At the r²SCAN level, orthorhombic AuLaTe$_2$ (space group Pnnm, No. 58) shows a formation energy of -1.1 eV/atom.